The As_Si-P_C associate in 4H-SiC (on the hexagonal site of C and the quasi-cubic site of Si, net spin 1 μB at charge +1 and 0 μB at charge 0) was studied in HSE06 hybrid DFT (remark: one charge is never the lowest (negative U); the same atoms are lower as another defect; such values missed their lab check), where its Franck–Condon relaxation energy in charge state +1 after a vertical transition from charge state 0 equals 0.70 eV, its Huang–Rhys factor S for relaxation in charge state +1 from the geometry of charge state 0 equals 21, its effective harmonic phonon energy of the q = +1 potential energy curve in the +1/0 configuration coordinate diagram equals 31 meV, its Franck–Condon relaxation energy in charge state 0 after a vertical transition from charge state +1 equals 0.56 eV, its Huang–Rhys factor S for relaxation in charge state 0 from the geometry of charge state +1 equals 15 and its effective harmonic phonon energy of the q = 0 potential energy curve in the +1/0 configuration coordinate diagram equals 33 meV.
The Ge_Al-V_N associate in 2H-AlN (net spin 1 μB at charge -1 and 0 μB at charge -2, in a metastable form at charge -1) was studied in HSE06 hybrid DFT (remark: one charge is never the lowest (negative U); such values missed their lab check), where its Franck–Condon relaxation energy in charge state -1 after a vertical transition from charge state -2 equals 0.94 eV, its Huang–Rhys factor S for relaxation in charge state -1 from the geometry of charge state -2 equals 27, its effective harmonic phonon energy of the q = -1 potential energy curve in the -1/-2 configuration coordinate diagram equals 29 meV, its Franck–Condon relaxation energy in charge state -2 after a vertical transition from charge state -1 equals 0.98 eV, its Huang–Rhys factor S for relaxation in charge state -2 from the geometry of charge state -1 equals 29 and its effective harmonic phonon energy of the q = -2 potential energy curve in the -1/-2 configuration coordinate diagram equals 28 meV.